Calculated properties

* Be$_2$PN$_3$ [Cmc2$_1$]: PBEsol (remark: without LO-TO splitting) ω$_{max}$(Γ) 1012 cm-1
* In$_2$GaAlAs$_4$ [P3m1]: PBEsol (remark: without LO-TO splitting) ω$_{max}$(Γ) 351 cm-1